1. (11-20) In₅N₂As₃ surface (space group R3m), 7.9 Å thick film: PET-OMAD-S (machine-learned potential) surface energy per unit area 0.34 J/m^2